Computed values

LDA gives the HgGeSe(110) surface (Pmn2₁) (t_film = 9.9 Å) an E_vac − E_CBM of 4.5 eV.
BLYP gives the (0001) surface of In2Te3 (R-3c) (10.0 Å film) an E_vac − E_VBM of 5.2 eV.
LDA gives Ni₃Si₄ (R3̄m) a DOS within ~0.2 eV of EF of 0.311 states/eV per atom.
r2SCAN gives Mn₂IrN (P6̄m2) a DOS within ~0.4 eV of EF of 0.989 states/eV per atom.
HISS predicts that a sheet of W2Mo3S2Se8 has a calculated largest energy gap near the Fermi level of 2.062 eV and a calculated gap between the highest occupied and lowest unoccupied levels of 2.062 eV.
PBEsol+D3(BJ) gives Sn3GeSSe7 (Cm) a calculated energy gap of 0.4 eV.
r2SCAN gives the Co₂GaAl(110) surface (Fm3̄m) (t_film = 4.0 Å) a magnetic moment of 0.7 μ_B/atom.
HSE06 predicts that a neutral vacancy on the O sublattice (site 5 of 6) in Bi₄V₂O₁₁ (P1̄) (34-site supercell) has a calculated largest energy gap near the Fermi level of 2.117 eV, a calculated gap between the highest occupied and lowest unoccupied levels of 2.117 eV, a total magnetization of the cell of 2 Bohr magnetons and a largest atomic spin magnetic moment of 1.530 Bohr magnetons.
r2SCAN gives Al₂S₃ (I4₁md) a GH of 22.23 GPa, an E_VRH of 54.95 GPa, an elastic modulus C11 of 88.08 GPa, an elastic modulus C12 of 12.24 GPa, an elastic modulus C13 of 14.13 GPa and an elastic modulus C33 of 59.54 GPa.
PBEsol gives O-site P (site 4 of 4) in SrCaTi₂O₆ (Pmc2₁) (1 of 24 replaced) a total magnetization of the cell of 1 Bohr magnetons and a largest atomic spin magnetic moment of 0.396 Bohr magnetons.
MVS predicts that LiVSi₂O₆ (C2/c) has a DOS within ~0.4 eV of EF of 0.340 states/eV per atom, a spin polarization near the Fermi level of 100 % and a largest atomic spin magnetic moment of 1.806 Bohr magnetons.
SG4 predicts that Hf₃IrAu₂Al₃ (P6̄2m) has a calculated energy gap of 0.0 eV.
vdW-DF-cx predicts that hcp Ru (P63/mmc) (under +1.6% of biaxial strain in the (0001) plane) has a DOS within ~0.4 eV of EF of 0.827 states/eV per atom.
HSE06 gives Hf₃ZrC₂N₂ (R3m) (remark: doubtful: it includes the strain energy of another functional's geometry) an enthalpy of formation of -1.5 eV/atom.
AM05 gives a neutral Se-on-S antisite (site 3 of 3) in Zn8S5Se3 (Pmm2) (32-atom cell, from the pure elements) (remark: doubtful: it includes the strain energy of another functional's geometry) a ΔEf of 0.1 eV.
r2SCAN+SOC gives the Y₂Rh₂Zn(010) surface (C2/c) (t_film = 8.0 Å) (remark: doubtful: it includes the strain energy of another functional's geometry) a surface energy per unit area of 1.5 J m-2.